Calculated properties

Formula & Space group & Functional & Remark & ΔH$_{mix}$ relative to ZrGeO$_4$ (I41/a) and ZrHfO$_4$ (I41/a) [meV atom⁻¹] \\
\hline
Zr$_2$HfGeO$_8$ & I-4 & HSE06 & doubtful: it includes the strain energy of another functional's geometry & -10.30 \\